Computed values

compound & space group & case & functional & remark & result & measured \\
\hline
Sr$_{2}$InSi & Amm2, #38 & - & r²SCAN & - & reflectance R at λ = 589 nm 44.07 %; refractive index at 589 nm 3.131; 589 nm extinction coefficient 2.308; refractive index at 193 nm 1.060; 193 nm extinction coefficient 1.628 & - \\
ordered Ba$_{0.5}$Sr$_{0.5}$MgSi & P4mm, #99 & - & r²SCAN & - & reflectance R at λ = 589 nm 50.82 %; refractive index at 589 nm 4.832; 589 nm extinction coefficient 2.300; refractive index at 193 nm 0.771; 193 nm extinction coefficient 1.710 & - \\
Sc2Ti2GaGe & P4mm & 1 + 1 superlattice & r²SCAN & - & reflectance R at λ = 589 nm 49.90 %; refractive index at 589 nm 3.060; 589 nm extinction coefficient 2.819; refractive index at 193 nm 1.962; 193 nm extinction coefficient 2.302 & - \\
spinel TiS$_{2}$ & - & - & r²SCAN & - & reflectance R at λ = 589 nm 44.24 %; refractive index at 589 nm 2.486; 589 nm extinction coefficient 2.384; refractive index at 193 nm 0.971; 193 nm extinction coefficient 1.778 & TiS2 (P-3m1): refractive index = 3.79 (at 589 nm, only one index listed) \\
Au$_{3}$Sn & Imm2, #44 & - & v2-sregTM & - & reflectance R at λ = 589 nm 74.09 %; refractive index at 589 nm 1.896; 589 nm extinction coefficient 4.571; refractive index at 193 nm 1.283; 193 nm extinction coefficient 1.729 & - \\
ordered Mg$_{2}$Zn$_{0.5}$Hg$_{0.5}$As$_{2}$ & P3m1, #156 & 1:1 superlattice & LDA & - & reflectance R at λ = 589 nm 45.40 %; refractive index at 589 nm 4.510; 589 nm extinction coefficient 1.638; refractive index at 193 nm 0.869; 193 nm extinction coefficient 2.341 & - \\
BaSiGe & P2/c, #13 & 2:2 superlattice & GGA-PBEsol & - & reflectance R at λ = 589 nm 47.61 %; refractive index at 589 nm 3.713; 589 nm extinction coefficient 2.477; refractive index at 193 nm 0.722; 193 nm extinction coefficient 2.099 & - \\
GeSe$_{2}$ & I$\bar{4}$2d, #122 & - & G0W0+BSE & - & reflectance R at λ = 589 nm 23.30 %; refractive index at 589 nm 2.866 & GeSe2 (phase not stated): refractive index = 2.83 (at 589 nm, middle principal value) \\
SrGeO$_{3}$ & Pm$\bar{3}$m, #221 & - & BEEF-vdW & - & reflectance R at λ = 589 nm 13.33 %; refractive index at 589 nm 2.099; 589 nm extinction coefficient 0.287; refractive index at 193 nm 2.296; 193 nm extinction coefficient 0.551 & - \\
Mg2TiVIr2Zn2 & P-4m2 & 1 + 1 superlattice & r²SCAN & - & reflectance R at λ = 589 nm 60.20 %; refractive index at 589 nm 3.204; 589 nm extinction coefficient 3.812; refractive index at 193 nm 1.196; 193 nm extinction coefficient 1.999 & - \\
AgO & C2/m, #12 & - & TASK & - & reflectance R at λ = 589 nm 37.95 %; refractive index at 589 nm 1.705; 589 nm extinction coefficient 1.917; refractive index at 193 nm 1.408; 193 nm extinction coefficient 0.769 & - \\
TaTiW$_{2}$ & Pmma, #51 & 2:2 superlattice & GGA-PBEsol & - & reflectance R at λ = 589 nm 50.01 %; refractive index at 589 nm 2.902; 589 nm extinction coefficient 2.828; refractive index at 193 nm 1.115; 193 nm extinction coefficient 3.028 & - \\
ordered Mg$_{0.75}$Zn$_{0.25}$Se & P$\bar{4}$3m, #215 & - & G0W0+BSE & - & reflectance R at λ = 589 nm 17.57 %; refractive index at 589 nm 2.443 & - \\
Zr2Ti2Mn3Rh & P4/mmm & 4 + 4 superlattice & GGA-PBEsol & doubtful: it relaxed to a cell whose proportions differ from the given one's by over 8% & reflectance R at λ = 589 nm 59.73 %; refractive index at 589 nm 4.151; 589 nm extinction coefficient 3.833; refractive index at 193 nm 0.912; 193 nm extinction coefficient 2.637 & - \\
CrMoAs$_{4}$ & P$\bar{3}$m1, #164 & 2:2 superlattice & LAK & - & reflectance R at λ = 589 nm 46.40 %; refractive index at 589 nm 4.466; 589 nm extinction coefficient 1.857; refractive index at 193 nm 1.365; 193 nm extinction coefficient 2.483 & - \\
AgCuAuInBi2 & Pmm2 & 1 + 1 superlattice & GGA-PBEsol & - & reflectance R at λ = 589 nm 69.88 %; refractive index at 589 nm 1.971; 589 nm extinction coefficient 4.165; refractive index at 193 nm 0.894; 193 nm extinction coefficient 1.836 & - \\
α-FeSi$_{2}$ & - & - & rMS-RPBEl & - & reflectance R at λ = 589 nm 46.54 %; refractive index at 589 nm 4.140; 589 nm extinction coefficient 2.135; refractive index at 193 nm 2.359; 193 nm extinction coefficient 3.326 & FeSi2 (phase not stated): refractive index = 5.5 (at 1000 nm, 298 K, approximate) \\
BaAu$_{2}$AlGa & Pmm2, #25 & 1:1 superlattice & rSCAN & doubtful & reflectance R at λ = 589 nm 65.09 %; refractive index at 589 nm 2.454; 589 nm extinction coefficient 4.023 & - \\
Hf$_{2}$Ga & I4/mcm, #140 & - & rVV10 & - & reflectance R at λ = 589 nm 42.84 %; refractive index at 589 nm 3.053; 589 nm extinction coefficient 2.222; refractive index at 193 nm 2.228; 193 nm extinction coefficient 2.806 & - \\
IrGe & P6$_{3}$/mmc, #194 & - & r²SCAN & - & reflectance R at λ = 589 nm 65.54 %; refractive index at 589 nm 2.130; 589 nm extinction coefficient 3.864; refractive index at 193 nm 2.335; 193 nm extinction coefficient 2.712 & - \\
Hg3S2Se & Cc & - & r2SCAN+rVV10 & - & reflectance R at λ = 589 nm 28.69 %; refractive index at 589 nm 3.094; 589 nm extinction coefficient 0.772; refractive index at 193 nm 1.832; 193 nm extinction coefficient 1.302 & - \\
ZrPdPtSiGe & C222, #21 & 1:1 superlattice & TPSS & - & reflectance R at λ = 589 nm 51.04 %; refractive index at 589 nm 2.897; 589 nm extinction coefficient 2.913; refractive index at 193 nm 1.896; 193 nm extinction coefficient 2.060 & - \\
Ni2Pd2Si & Cmmm & 1 + 1 superlattice & SOGGA & - & reflectance R at λ = 589 nm 58.15 %; refractive index at 589 nm 2.500; 589 nm extinction coefficient 3.412; refractive index at 193 nm 1.329; 193 nm extinction coefficient 1.743 & - \\
GeSeS & Pmmn, #59 & 4:4 superlattice & rev-vdW-DF2 & - & reflectance R at λ = 589 nm 27.98 %; refractive index at 589 nm 3.219; 589 nm extinction coefficient 0.280; refractive index at 193 nm 1.705; 193 nm extinction coefficient 1.940 & - \\